When PbTi7Sn8F48 in Fm-3m is calculated with DFT (r2SCAN), the ρ is 3.19 g/cm^3, the E_hull (compound itself excluded from the hull) is 104 meV/atom and the atomization energy per atom is 4.66 eV/atom. We ran DFT (r2SCAN) on ThNi2Si2C in I4/mmm, tetragonal and found that its net magnetization is 0.0 Bohr magnetons per atom.